DFT results

We ran DFT (PBE) on a sheet of Cr2Br5Cl (remark: doubtful: it includes the strain energy of another functional's geometry) and found that its ΔE$_{mix}$ vs. isostructural 2D CrCl$_3$ and 2D CrBr$_3$ is 1.597 meV/atom.